r²SCAN+rVV10 run on Pnma LaYO3(110) on Cmcm InVO4(011) finished: W_sep = 2.10 J/m², shortest interfacial contact distance = 2.09 Å, interfacial dipole = -2.31 eV